First-principles data

[DFT-PBEsol] BaO3 (Aea2), (010)-oriented surface, t_film = 14.3 Å: CBM depth below vacuum = 2.1 eV
[SCAN+rVV10] CaTlTeI (R3m), sheet, 1 layer (remark: doubtful): CBM depth below vacuum = 3.6 eV
[rev-vdW-DF2] CuLi5O4, (100) surface slab, around 10 Å in thickness, indices relative to the ordered structure's axes, outermost Li exchanged for K: CBM depth below vacuum = 1.7 eV
[DFT-PBEsol] Bi2ZnBa2 (Cmc21), (100)-oriented surface, t_film = 7.3 Å: CBM depth below vacuum = 3.1 eV
[r2SCAN+D4] Sr2Bi2O2Te3 (C2/m), (010) surface, 4.2 Å film: CBM depth below vacuum = 3.1 eV
[WC] AgBa2LiP2 (P-6m2), (11-20)-oriented surface, t_film = 6.7 Å: CBM depth below vacuum = 2.3 eV
[hybrid DFT (HSE06)] HfZnN2 (I-42d), (110)-oriented surface, t_film = 6.6 Å: CBM depth below vacuum = 2.4 eV
[TM] HfCu2S2Se (C2/m), (001)-oriented surface, t_film = 19.9 Å: CBM depth below vacuum = 3.8 eV
[r2SCAN+D3(BJ)-ATM] CaSnTeO6 (P312), (11-20) surface, 10.6 Å film: CBM depth below vacuum = 5.0 eV
[SG4] Ba2AuCuAs2 (P-6m2), (11-20) surface, 4.4 Å film: CBM depth below vacuum = 2.1 eV
[DFT (r2SCAN)] ordered Sn0.5Ge0.5Te (R3m), freestanding sheet, 1L (remark: doubtful): CBM depth below vacuum = 4.3 eV
[HISS] CsNiBr3 (P63/mmc), (11-20) surface, 11.1 Å film: CBM depth below vacuum = 3.4 eV